{"compound": "Re5Si", "space_group": "Cmmm", "method": "AM05", "density of states within about 0.2 eV of the Fermi energy [states/eV per atom]": 1.010}
{"compound": "CuTi3", "space_group": "Pm-3m", "method": "DFT-LDA", "density of states within about 0.2 eV of the Fermi energy [states/eV per atom]": 1.657, "mean carrier speed at the Fermi energy [10⁵ m/s]": 1.713}
{"compound": "InAu3Cu3Ag", "space_group": "P-6m2", "system": "at a pressure of 3 GPa", "method": "r2SCAN meta-GGA", "density of states within about 0.2 eV of the Fermi energy [states/eV per atom]": 0.212}
{"compound": "AlB3NP3", "space_group": "Pm", "method": "DFT-LDA", "density of states within about 0.2 eV of the Fermi energy [states/eV per atom]": 0.086}
{"compound": "ordered Mg0.5Zn0.5Pt3", "space_group": "Fm-3m", "method": "r2SCAN+SOC", "density of states within about 0.2 eV of the Fermi energy [states/eV per atom]": 0.867}
{"compound": "PdAuGa2", "space_group": "P4/mmm", "method": "mBEEF", "density of states within about 0.2 eV of the Fermi energy [states/eV per atom]": 0.255}
{"compound": "AlAg4Sc5", "space_group": "P4/mmm", "system": "(100) plane strained biaxially by +1.5%, remaining dimensions unchanged", "method": "TM", "density of states within about 0.2 eV of the Fermi energy [states/eV per atom]": 0.757}
{"compound": "Cu8Mo", "space_group": "I4/mmm", "method": "AM05", "density of states within about 0.2 eV of the Fermi energy [states/eV per atom]": 0.500}
{"compound": "InGa2BSb4", "space_group": "R3m", "method": "HSE06 hybrid DFT", "density of states within about 0.2 eV of the Fermi energy [states/eV per atom]": 0.038}
{"compound": "Ga2B2N3Sb", "space_group": "P3m1", "system": "with the lattice vectors of Ga2B2N3As", "method": "vdW-DF-cx", "density of states within about 0.2 eV of the Fermi energy [states/eV per atom]": 0.185}
{"compound": "Nb2Ti2B3", "space_group": "R-3m", "method": "OFR2", "density of states within about 0.2 eV of the Fermi energy [states/eV per atom]": 0.861}
{"compound": "MnNb2", "space_group": "I4/mmm", "method": "OFR2", "density of states within about 0.2 eV of the Fermi energy [states/eV per atom]": 0.512, "mean carrier speed at the Fermi energy [10⁵ m/s]": 5.771}